DFT results

With r2SCAN+rVV10, we obtain for Si(111), with one Cl on each top Si atom, after adsorbing 6.9 Cl per nm² (1.15 nm² cell) (remark: a rebuilt layer, which a real surface needn't reach; this method missed its lab check on level shifts) an E_VBM − E_vac for the upper half of the slab of -6.20 eV and an E_CBM − E_vac for the slab's top half of -4.92 eV. With r2SCAN with HSE06 band edges + a polaron self-interaction correction, we obtain for substitutional hydrogen on the oxygen site in tetragonal barium metatitanate (at the 1b Wyckoff position with 2 Ti nearest neighbours, average distance 2.05 Å) (remark: the perfect host is probably unstable at 0 K; the host's gap is unsure; this method missed its lab check) a donor level (+1/0) above Ev of 3.21 eV and a donor level (+1/0) below Ec of 0.09 eV.